Within hybrid DFT (HSE06), Oᵢ in arsenic selenide (As₂Se₃) (No. 12) (remark: a lower state may be missing; this method missed its lab check) is found to have a (0/2-) level relative to the valence band maximum of 0.56 eV and a (0/2-) level's depth below the conduction band minimum of 0.46 eV.

wurtzite GaN doped with Ti (18.8% of cation sites), charge-compensated by cation vacancies (6.25% of cation sites) (stress-free, one quasi-random Ga36Ti9N48 cell, lowest unconstrained path found for polarization reversal in 48 formula units) was studied in DFT (PBEsol) (remark: not checked against measurements), where its activation barrier for ferroelectric switching equals 89.7 meV per formula unit.

a single HF molecule on freestanding graphene with a pore formed by removing one six-carbon ring and capping each of the 6 edge atoms with one H was studied in transition-state theory on RPBE-D3(0) on r2SCAN+rVV10 geometries (remark: not checked against measurements; rough, by a factor of ten or more; no tunnelling), where its log10(k/s⁻¹) for crossing the permeation barrier, per pore, from the gas at 1 bar and 25 °C equals -7.5 and its log10(k/s⁻¹) for crossing the permeation barrier, per pore, from the gas at 1 bar and 400 °C equals -0.3.

the aqueous half-reaction [Pt(OH)2(H2O)4]²⁺ + 2 e⁻ ⇌ [Pt(OH)2(H2O)2] + 2 H2O was studied in DLPNO-CCSD(T)/CBS//B3LYP-D4 plus ωB97M-V/SMD solvation with no outer waters and a literature proton hydration energy (remark: the same calculation in ωB97M-V/SMD missed its lab check; the method's mean absolute error on like measurements is 0.29 V), where its standard reduction potential vs. SHE equals 1.21 V.